Simulation summary

formula & symmetry & system & theory & lowest HSE06 optical phonon frequency at Γ (negative if imaginary) [1/cm] & HSE06 highest zone-center phonon frequency without the non-analytical correction [1/cm] & phonon ω$_{min}$ over cell-doubling q (HSE06, < 0 if imaginary) [1/cm] & HSE06 imaginary soft-mode frequency (most negative value, 0 if none) [1/cm] & highest phonon wavenumber from the HSE06 hybrid functional [1/cm] & ⟨ω$_{ph}$⟩ (HSE06) [1/cm] \\
\hline
AcLa$_{2}$NpO$_{8}$ & C2/c & element: Np & harmonic phonons in HSE06 (as a correction to r2SCAN's) & 47 & 777 & 21 & 0 & 778 & 287 \\